DFT results

r2SCAN+D3(BJ) run on LaZrCu [Cmcm], (001) surface, 7.4 Å film finished: DOS within ~0.2 eV of EF = 1.331 states/eV per atom
vdW-DF-cx+U+SOC run on 2H delafossite copper aluminum dioxide, Pd_Cu center, 1 in 8 finished: M_tot per cell = 0.989 μ_B, largest atomic spin magnetic moment = 0.385 μ_B, maximum absolute local orbital moment = 0.029 μ_B